Simulation summary

[r2SCAN+rVV10] RbClF2 [P4/mmm]: formation energy per atom = -1.84 eV/atom
[linear response in PBEsol] AlTiHf [P6₃/mmc]: λep = 0.45